Simulation summary

1. unsupported 6-cation-layer ZrO2 (111) slab cleaved from the monoclinic P21/c phase, unpassivated, 1 Al on Zr sites plus 1 interstitial H per 49 Å² surface cell, dopants in the top cation layer: PBEsol on r²SCAN+rVV10 geometries (remark: not checked against measurements; includes a lasting rearrangement of the host) energy of solution of aluminum from corundum and H2O, forming monoclinic ZrO2 0.110 eV per Al, change in E_vac(dopant side) − E_vac(far side) due to doping -0.40 eV
2. a free-standing (111) film of 6 cation layers cut from monoclinic (P21/c) HfO2, bare, doped with 2 Al for Hf and 1 O vacancy per 49 Å² cell, dopants in the middle layers: LDA on r²SCAN+rVV10 geometries (remark: not checked against measurements) energy to dissolve Al from α-alumina, with the displaced host cations forming monoclinic HfO2 1.575 eV per Al, magnitude of the dopant-induced change in the vacuum potential step across the slab 0.43 eV